Computed values

Task: estimate the DFT (r2SCAN) result for O interstitial in 4:1:1 (In:Ga:Zn) amorphous In-Ga-Zn oxide (charge -2, as an oxide ion, with O bonded to Ga at 1.92 Å, In at 2.09 Å, Ga at 2.23 Å, In at 2.24 Å) (remark: a learned potential made the glass).
Answer: wavenumber of the highest harmonic normal mode of the defect in a frozen host 562 cm⁻¹ and AIM charge q(O) of that atom -1.31 e

Task: estimate the DFT (r2SCAN) result for fluorine interstitial in a-InGaZnO<sub>4</sub> (charge -1, as a fluoride ion, with F bonded to Zn at 1.98 Å, In at 2.23 Å, Zn at 2.36 Å, Zn at 2.39 Å) (remark: a learned potential made the glass).
Answer: wavenumber of the highest harmonic normal mode of the defect in a frozen host 374 cm⁻¹ and AIM charge q(F) of that atom -0.80 e

Task: estimate the DFT (r2SCAN) result for interstitial F in amorphous In-Ga-O with an In/Ga atomic ratio of 1/2 (defect charge -1, fluoride anion with In–F bonds of 2.10 Å and 2.10 Å) (remark: a learned potential made the glass).
Answer: wavenumber of the highest harmonic normal mode of the defect in a frozen host 475 cm⁻¹ and AIM charge q(F) of that atom -0.78 e

Task: estimate the DFT (r2SCAN) result for substitutional Cl on the O site in amorphous Ga-Zn-O (Ga:Zn = 1:5) (charge -1, as a chloride ion, with two electrons trapped near it, with Cl bonded to Zn at 2.36 Å, Zn at 2.44 Å, Zn at 2.55 Å, Zn at 2.59 Å) (remark: a learned potential made the glass; in a larger cell the conduction band may take its electrons).
Answer: wavenumber of the highest harmonic normal mode of the defect in a frozen host 251 cm⁻¹ and AIM charge q(Cl) of that atom -0.67 e